Relaxed structures from a DFT study of CH3O adsorbed on Rh(111) precovered with 11.9 O per nm²

They can include metastable forms and reference structures, such as a clean host or a free molecule. Learned potentials proposed many of the starting structures, and made any amorphous part.

A slab (CH3O13Rh64), relaxed in rev-vdW-DF2 with the first 32 atoms held:
81
Lattice="10.7803 0 0 -5.3901 9.336 0 0 0 22.5" pbc="T T F"
Rh 0 1.556 6
Rh 2.695 1.556 6
Rh 5.39 1.556 6
Rh 8.085 1.556 6
Rh -1.347 3.89 6
Rh 1.347 3.89 6
Rh 4.043 3.89 6
Rh 6.738 3.89 6
Rh -2.695 6.224 6
Rh 0 6.224 6
Rh 2.695 6.224 6
Rh 5.39 6.224 6
Rh -4.043 8.558 6
Rh -1.348 8.558 6
Rh 1.348 8.558 6
Rh 4.043 8.558 6
Rh 1.347 0.778 8.2
Rh 4.043 0.778 8.2
Rh 6.738 0.778 8.2
Rh 9.433 0.778 8.2
Rh 0 3.112 8.2
Rh 2.695 3.112 8.2
Rh 5.39 3.112 8.2
Rh 8.085 3.112 8.2
Rh -1.347 5.446 8.2
Rh 1.347 5.446 8.2
Rh 4.043 5.446 8.2
Rh 6.738 5.446 8.2
Rh -2.695 7.78 8.2
Rh 0 7.78 8.2
Rh 2.695 7.78 8.2
Rh 5.39 7.78 8.2
Rh 6.737 2.334 10.31
Rh 0.005 0.009 10.372
Rh 5.394 -0.001 10.386
Rh -1.337 2.335 10.382
Rh 1.346 2.336 10.378
Rh 4.043 2.332 10.382
Rh -2.68 4.661 10.388
Rh 0.007 4.665 10.395
Rh 2.683 4.662 10.399
Rh 5.39 4.667 10.383
Rh -4.042 7.007 10.373
Rh -1.343 7.005 10.376
Rh 1.349 6.998 10.393
Rh 4.04 6.999 10.376
Rh -2.698 9.333 10.371
Rh 2.696 9.332 10.38
Rh -0.006 1.445 12.549
Rh 2.7 1.489 12.578
Rh 5.386 1.55 12.611
Rh 8.091 1.559 12.606
Rh 6.728 3.894 12.613
Rh 5.456 6.249 12.591
Rh -2.776 6.262 12.597
Rh -1.412 8.617 12.587
Rh 4.09 8.595 12.585
Rh -1.378 3.912 12.672
Rh 1.357 3.859 12.692
Rh 4.039 3.888 12.734
Rh -0.06 6.257 12.728
Rh 2.728 6.26 12.739
Rh 1.341 8.557 12.744
Rh -4.034 8.535 13.064
O 6.744 0.814 13.85
O 5.412 3.1 13.842
O 8.073 3.107 13.839
O 2.687 2.996 13.859
O 1.334 5.439 13.874
O -1.474 5.492 13.859
O 4.149 5.501 13.864
O -0.119 7.855 13.869
O 2.804 7.854 13.868
O 2.847 0.114 14.002
O 10.621 0.103 13.986
O -0.009 2.979 13.975
O 6.723 6.8 14.015
C 0.03 2.997 15.411
H 0.928 2.453 15.737
H 0.068 4.044 15.745
H -0.882 2.503 15.775

A slab (CH3O13Rh64), relaxed in rev-vdW-DF2 with the first 32 atoms held:
81
Lattice="10.7803 0 0 -5.3901 9.336 0 0 0 22.5" pbc="T T F"
Rh 0 1.556 6
Rh 2.695 1.556 6
Rh 5.39 1.556 6
Rh 8.085 1.556 6
Rh -1.347 3.89 6
Rh 1.347 3.89 6
Rh 4.043 3.89 6
Rh 6.738 3.89 6
Rh -2.695 6.224 6
Rh 0 6.224 6
Rh 2.695 6.224 6
Rh 5.39 6.224 6
Rh -4.043 8.558 6
Rh -1.348 8.558 6
Rh 1.348 8.558 6
Rh 4.043 8.558 6
Rh 1.347 0.778 8.2
Rh 4.043 0.778 8.2
Rh 6.738 0.778 8.2
Rh 9.433 0.778 8.2
Rh 0 3.112 8.2
Rh 2.695 3.112 8.2
Rh 5.39 3.112 8.2
Rh 8.085 3.112 8.2
Rh -1.347 5.446 8.2
Rh 1.347 5.446 8.2
Rh 4.043 5.446 8.2
Rh 6.738 5.446 8.2
Rh -2.695 7.78 8.2
Rh 0 7.78 8.2
Rh 2.695 7.78 8.2
Rh 5.39 7.78 8.2
Rh -4.04 7.005 10.347
Rh 4.043 7.005 10.348
Rh -0.002 9.332 10.306
Rh 0.001 0.007 10.373
Rh -1.343 2.332 10.399
Rh 1.348 2.331 10.394
Rh 4.042 2.334 10.384
Rh 6.739 2.333 10.387
Rh 0.003 4.656 10.394
Rh 2.7 4.652 10.394
Rh 5.391 4.679 10.403
Rh 8.082 4.652 10.393
Rh -1.346 6.995 10.383
Rh 1.352 6.991 10.381
Rh -2.693 9.334 10.377
Rh 2.698 9.334 10.374
Rh 5.39 1.552 12.581
Rh 4.122 3.921 12.645
Rh 6.646 3.922 12.642
Rh -2.751 6.248 12.579
Rh 2.738 6.244 12.587
Rh 5.384 6.275 12.594
Rh -4.011 8.495 12.598
Rh -1.348 8.539 12.611
Rh 1.342 8.543 12.62
Rh 4.007 8.492 12.597
Rh 2.685 1.53 12.716
Rh 8.084 1.532 12.719
Rh -1.385 3.908 12.742
Rh 1.367 3.903 12.738
Rh -0.008 6.218 12.729
Rh -0.005 1.491 12.767
O 4.074 0.757 13.832
O 6.701 0.761 13.842
O 1.366 0.636 13.888
O 9.406 0.635 13.887
O -0.008 3.105 13.898
O 2.797 3.151 13.853
O 7.967 3.153 13.856
O -1.46 5.518 13.874
O 1.443 5.513 13.873
O 4.016 6.958 13.898
O 6.75 6.961 13.893
O -0.005 7.8 13.852
O 5.384 4.209 14.273
H 5.315 2.369 15.321
C 5.384 3.453 15.487
H 6.322 3.689 16.014
H 4.522 3.798 16.079

A slab (CH3O13Rh64), relaxed in rev-vdW-DF2 with the first 32 atoms held:
81
Lattice="10.7803 0 0 -5.3901 9.336 0 0 0 22.5" pbc="T T F"
Rh 0 1.556 6
Rh 2.695 1.556 6
Rh 5.39 1.556 6
Rh 8.085 1.556 6
Rh -1.347 3.89 6
Rh 1.347 3.89 6
Rh 4.043 3.89 6
Rh 6.738 3.89 6
Rh -2.695 6.224 6
Rh 0 6.224 6
Rh 2.695 6.224 6
Rh 5.39 6.224 6
Rh -4.043 8.558 6
Rh -1.348 8.558 6
Rh 1.348 8.558 6
Rh 4.043 8.558 6
Rh 1.347 0.778 8.2
Rh 4.043 0.778 8.2
Rh 6.738 0.778 8.2
Rh 9.433 0.778 8.2
Rh 0 3.112 8.2
Rh 2.695 3.112 8.2
Rh 5.39 3.112 8.2
Rh 8.085 3.112 8.2
Rh -1.347 5.446 8.2
Rh 1.347 5.446 8.2
Rh 4.043 5.446 8.2
Rh 6.738 5.446 8.2
Rh -2.695 7.78 8.2
Rh 0 7.78 8.2
Rh 2.695 7.78 8.2
Rh 5.39 7.78 8.2
Rh 0.017 0.007 10.357
Rh 2.698 0.009 10.396
Rh 5.377 0.008 10.363
Rh -1.351 2.34 10.368
Rh 1.362 2.327 10.398
Rh 4.049 2.335 10.383
Rh 6.745 2.34 10.37
Rh 2.698 4.648 10.357
Rh -2.693 4.668 10.412
Rh -0.004 4.666 10.372
Rh 5.4 4.672 10.374
Rh -1.35 6.994 10.369
Rh 1.355 7.002 10.375
Rh 4.04 7.004 10.38
Rh 6.739 6.992 10.37
Rh 2.699 9.329 10.376
Rh 0.037 1.521 12.598
Rh 2.658 1.546 12.629
Rh 5.327 1.532 12.602
Rh 1.401 3.872 12.607
Rh 3.98 3.861 12.602
Rh 2.685 6.265 12.583
Rh 1.37 8.544 12.587
Rh 3.998 8.543 12.587
Rh -4.059 8.62 12.597
Rh -1.35 8.628 12.606
Rh 8.076 1.549 12.73
Rh 0.001 6.236 12.73
Rh 5.368 6.235 12.741
Rh -1.321 3.874 12.762
Rh 6.688 3.873 12.781
Rh -2.705 6.271 12.771
O 6.668 0.722 13.839
O 9.486 0.724 13.841
O 1.422 5.431 13.843
O 3.946 5.427 13.839
O 0.015 7.867 13.844
O 5.359 7.87 13.842
O 0.139 3.032 13.854
O 5.237 3.034 13.865
O 8.081 3.082 13.914
O -1.327 5.465 13.912
O 6.702 5.468 13.919
O -2.704 7.95 13.861
O 2.861 1.677 14.552
H 1.946 0.064 15.515
H 1 1.596 15.5
C 2.014 1.165 15.556
H 2.474 1.459 16.516

A slab (CH3O13Rh64), relaxed in rev-vdW-DF2 with the first 32 atoms held:
81
Lattice="10.7803 0 0 -5.3901 9.336 0 0 0 22.5" pbc="T T F"
Rh 0 1.556 6
Rh 2.695 1.556 6
Rh 5.39 1.556 6
Rh 8.085 1.556 6
Rh -1.347 3.89 6
Rh 1.347 3.89 6
Rh 4.043 3.89 6
Rh 6.738 3.89 6
Rh -2.695 6.224 6
Rh 0 6.224 6
Rh 2.695 6.224 6
Rh 5.39 6.224 6
Rh -4.043 8.558 6
Rh -1.348 8.558 6
Rh 1.348 8.558 6
Rh 4.043 8.558 6
Rh 1.347 0.778 8.2
Rh 4.043 0.778 8.2
Rh 6.738 0.778 8.2
Rh 9.433 0.778 8.2
Rh 0 3.112 8.2
Rh 2.695 3.112 8.2
Rh 5.39 3.112 8.2
Rh 8.085 3.112 8.2
Rh -1.347 5.446 8.2
Rh 1.347 5.446 8.2
Rh 4.043 5.446 8.2
Rh 6.738 5.446 8.2
Rh -2.695 7.78 8.2
Rh 0 7.78 8.2
Rh 2.695 7.78 8.2
Rh 5.39 7.78 8.2
Rh 0.002 0.003 10.392
Rh 2.683 0.006 10.372
Rh 8.098 0.006 10.371
Rh -1.346 2.333 10.39
Rh 1.349 2.331 10.389
Rh 4.042 2.333 10.384
Rh 6.741 2.333 10.384
Rh 0.001 4.652 10.368
Rh 2.706 4.66 10.399
Rh 5.392 4.667 10.353
Rh 8.08 4.662 10.401
Rh -4.031 7.004 10.362
Rh -1.331 7.01 10.363
Rh 1.336 7.007 10.364
Rh 4.034 7.003 10.361
Rh -0.001 9.325 10.36
Rh 5.385 1.58 12.546
Rh 5.384 6.204 12.483
Rh 4.125 3.985 12.637
Rh 6.642 3.989 12.637
Rh -2.708 6.223 12.581
Rh 2.694 6.226 12.581
Rh -0.009 6.289 12.628
Rh -1.303 8.537 12.639
Rh 1.288 8.54 12.636
Rh -0.009 1.563 12.713
Rh 2.726 1.552 12.729
Rh 8.039 1.552 12.732
Rh -1.372 3.927 12.727
Rh 1.356 3.925 12.723
Rh -4.039 8.525 12.748
Rh 4.027 8.526 12.745
O 4.129 0.776 13.85
O 2.818 3.198 13.84
O 7.947 3.199 13.84
O 1.351 0.78 13.888
O 6.639 0.776 13.853
O 9.416 0.78 13.89
O -0.007 3.136 13.882
O -1.378 5.529 13.856
O 1.363 5.528 13.853
O 5.383 7.58 13.866
O -2.638 7.717 13.858
O 2.627 7.719 13.856
O 5.383 4.309 14.265
H 5.396 2.482 15.33
C 5.386 3.57 15.492
H 4.479 3.857 16.045
H 6.282 3.874 16.052

A slab (CH3O13Rh64), relaxed in rev-vdW-DF2 with the first 32 atoms held:
81
Lattice="10.7803 0 0 -5.3901 9.336 0 0 0 22.5" pbc="T T F"
Rh 0 1.556 6
Rh 2.695 1.556 6
Rh 5.39 1.556 6
Rh 8.085 1.556 6
Rh -1.347 3.89 6
Rh 1.347 3.89 6
Rh 4.043 3.89 6
Rh 6.738 3.89 6
Rh -2.695 6.224 6
Rh 0 6.224 6
Rh 2.695 6.224 6
Rh 5.39 6.224 6
Rh -4.043 8.558 6
Rh -1.348 8.558 6
Rh 1.348 8.558 6
Rh 4.043 8.558 6
Rh 1.347 0.778 8.2
Rh 4.043 0.778 8.2
Rh 6.738 0.778 8.2
Rh 9.433 0.778 8.2
Rh 0 3.112 8.2
Rh 2.695 3.112 8.2
Rh 5.39 3.112 8.2
Rh 8.085 3.112 8.2
Rh -1.347 5.446 8.2
Rh 1.347 5.446 8.2
Rh 4.043 5.446 8.2
Rh 6.738 5.446 8.2
Rh -2.695 7.78 8.2
Rh 0 7.78 8.2
Rh 2.695 7.78 8.2
Rh 5.39 7.78 8.2
Rh 6.738 2.35 10.349
Rh 2.7 0.013 10.388
Rh 5.387 0.006 10.368
Rh 8.094 0.001 10.375
Rh 1.374 2.334 10.367
Rh 4.052 2.341 10.383
Rh 9.425 2.334 10.365
Rh -2.689 4.669 10.414
Rh -0.003 4.668 10.374
Rh 2.697 4.662 10.382
Rh 5.402 4.678 10.386
Rh -1.35 6.995 10.369
Rh 1.349 7 10.375
Rh 4.045 6.992 10.366
Rh 6.741 6.991 10.373
Rh -5.383 9.335 10.358
Rh 0.016 1.527 12.508
Rh 2.666 1.545 12.629
Rh 8.097 1.532 12.626
Rh 5.331 1.551 12.604
Rh 1.381 3.814 12.61
Rh 3.994 3.86 12.599
Rh -4.067 8.649 12.584
Rh -1.363 8.625 12.583
Rh 4.069 8.654 12.592
Rh -0.006 6.218 12.74
Rh 2.701 6.226 12.701
Rh 1.329 8.578 12.654
Rh -1.325 3.843 12.755
Rh 6.704 3.866 12.825
Rh -2.71 6.26 12.77
Rh 5.382 6.277 12.811
O 6.703 0.803 13.827
O -0.051 7.867 13.846
O 2.743 7.864 13.816
O -2.716 7.961 13.834
O 0.099 2.932 13.859
O 5.235 3.031 13.871
O 8.123 2.996 13.909
O 1.374 5.344 13.854
O -1.339 5.435 13.908
O 3.994 5.369 13.877
O 5.393 7.991 13.886
O 6.734 5.469 13.954
O 2.865 1.646 14.555
H 0.965 1.425 15.411
C 2.015 1.111 15.544
H 2.064 0.008 15.564
H 2.384 1.505 16.508
